DFT results

compound	symmetry	case	functional	remark	result
In2SnBr4	C2/m	-	PBEsol	-	density ρ 4.293 g cm⁻³; average nearest-neighbour interatomic distance 3.002 Å; lattice parameter a 16.25 Å; b-axis lattice constant 4.248 Å; unit-cell parameter c 8.651 Å; ∠(a, c) of the conventional cell 120.1 °
BrI	P6₃/mmc	-	PET-OMAD-S (machine-learned potential)	doubtful: it includes the strain energy of another functional's geometry	E − E(Cmcm) 329.6 meV/atom
Y4PtAl3	Pmm2	-4.5% biaxial strain in the (010) plane, other dimensions held	r2SCAN	-	average nearest-neighbour interatomic distance 2.800 Å; shortest Al–X distance (X in the first shell) 2.659 Å; maximum distance from Al to its first-shell neighbors 2.971 Å
Zr₄Ir₂Co	R-3m	(0001) biaxial strain, ε∥ = +2%, ε⊥ = 0	PBEsol+DMFT	-	largest paramagnetic-state d-shell local moment at long times 0.764 μB; highest instantaneous on-site magnetic moment of the d electrons 1.584 μB; effective mass enhancement 1.611
C₂N₂S₂Se	Pnma	under biaxial strain of +1.2% in the (001) plane	HSE06+D3(BJ)	-	theoretical direct gap Eg,dir 3.478 eV
Ca3Al2In4	C2/m	-	PET-OMAD-S (machine-learned potential)	without LO-TO splitting	maximum zone-center phonon frequency (no LO-TO splitting) 260 1/cm
ordered Sn₀.₅Si₀.₅O₂	Cc	shear strain of +4.5% between the [001] and [010] directions	r2SCAN	-	E_strained − E_unstrained 0.520 meV/atom; shearing stress (τ) 0.262 GPa
HP2-SiS₂	-	-	WC	-	theoretical direct gap Eg,dir 2.717 eV
SrCa4Ag5	P4/mmm	-	N12	-	volume per atom 25.8 Å³/atom
Rh₂CoPb	I4/mmm	-	PBEsol	-	Voigt-Reuss-Hill Poisson ratio ν_VRH 0.360; vL (polycrystal) 4.559 km/s; aggregate shear-wave velocity VS 2.134 km/s; Debye temperature from elastic constants 290.6 K
Cr₂Ga₂S₅	P6₃/mmc	-	rev-vdW-DF2	-	volume per atom 18.5 Å³/atom
TaPt₃	Pm-3m	under biaxial strain of +2% in the (110) plane	TM	-	theoretical E_gap 0.00 eV